YZr2Pt2Rh in I4mm by r2SCAN (remark: doubtful: the cell and its end members may not have kept one structure) => mixing enthalpy with respect to P4/mmm YZr2Rh3 and P4/mmm YZr2Pt3 -3.079 meV per atom